First-principles data

Task: estimate the r2SCAN+rVV10 result for a shorted capacitor of polar (Pca21) Hf0.5Zr0.5O2 (111) between Pt(111) electrodes (6 cation planes thick, ordered alloy, fcc Pt strained to fit the film, abrupt single-domain model, polarization counted from cubic fluorite, with W in place of all the outermost cations and 1 O added for each outermost cation at its top interface, polarized away from the top interface) (remark: not checked against measurements; an electrode reconstructed; the film became distorted at an interface).
Answer: zero-field surface-normal polarization of the local structure at mid-thickness (cubic fluorite taken as P = 0) 32.1 μC cm⁻² and out-of-plane strain at the film center relative to bulk with the same in-plane lattice parameters 0.2 %

Task: estimate the r2SCAN+rVV10 result for a NiAl(001)/PbZr0.5Ti0.5O3(001)/NiAl(001) capacitor (P4mm film, Ni-terminated electrodes) under short-circuit boundary conditions (17 cation planes thick, ending in (Zr,Ti)O2, ordered alloy, CsCl-type NiAl strained to fit the film, abrupt single-domain model) (remark: not checked against measurements; carriers spilled into the film in r2SCAN+rVV10, so barriers and fields reflect a pinned band edge, not the interface).
Answer: Pz(E = 0) of the mid-film structure 73.4 μC cm⁻² and dielectric displacement at the film centre 71.1 μC cm⁻²

Task: estimate the r2SCAN+rVV10 result for a polar Pca2_1 ZrO2(111) slab between the (0001) faces of two ruthenium electrodes shorted together (6 cation planes thick, hcp Ru strained to fit the film, abrupt single-domain model, polarization counted from cubic fluorite, with 1 O removed for each outermost cation at its top interface, polarized away from the top interface) (remark: not checked against measurements).
Answer: zero-field surface-normal polarization of the local structure at mid-thickness (cubic fluorite taken as P = 0) 38.0 μC cm⁻², dielectric displacement at the film centre 39.3 μC cm⁻², out-of-plane strain at the film center relative to bulk with the same in-plane lattice parameters -0.1 % and bulk value of the average out-of-plane cation–anion polar shift 0.17 angstrom

Q: What does r2SCAN+rVV10 give for a ferroelectric o-phase (Pca21) Hf0.5Zr0.5O2 (001) layer between two grounded Ti-terminated TiN (111) contacts (8 cation planes thick, ordered alloy, rock-salt TiN strained to fit the film, abrupt single-domain model, polarization counted from cubic fluorite, with 1/2 O added and 1/2 H added for each outermost cation at its top interface, polarized away from the top interface) (remark: not checked against measurements; the film became distorted at an interface)?
A: The zero-field surface-normal polarization of the local structure at mid-thickness (cubic fluorite taken as P = 0) is 51.8 μC cm⁻², the dielectric displacement at the film centre is 50.7 μC cm⁻², the out-of-plane strain at the film center relative to bulk with the same in-plane lattice parameters is 0.1 % and the bulk value of the average out-of-plane cation–anion polar shift is 0.29 angstrom.

Task: estimate the r2SCAN+rVV10 result for a wurtzite Al0.67Sc0.33N(0001) film sandwiched between two Pt(111) electrodes under short-circuit boundary conditions (8 cation planes, ordered alloy, rarer cation in zigzag chains, fcc Pt strained to fit, abrupt single-domain slab, outermost cation plane at the top interface entirely replaced by Sc, P pointing away from the top interface) (remark: not checked against measurements).
Answer: polarization along the film normal for the mid-film geometry at zero electric field, with respect to the layered hexagonal structure 104.3 μC cm⁻², dielectric displacement at the film centre 103.8 μC cm⁻², out-of-plane strain at the film center relative to bulk with the same in-plane lattice parameters 0.0 % and bulk value of the average out-of-plane cation–anion polar shift 0.50 angstrom

Q: What does r2SCAN+rVV10 give for a tetragonal BaTiO3(001) thin film (space group P4mm) with platinum (001) top and bottom electrodes shorted together (N = 25 cation planes, BaO-ended film, epitaxially strained fcc Pt electrodes, abrupt interfaces, one polar domain) (remark: not checked against measurements)?
A: The Pz(E = 0) of the mid-film structure is 37.3 μC cm⁻², the dielectric displacement at the film centre is 37.8 μC cm⁻², the out-of-plane strain at the film center relative to bulk with the same in-plane lattice parameters is 0.3 % and the bulk value of the average out-of-plane cation–anion polar shift is 0.14 angstrom.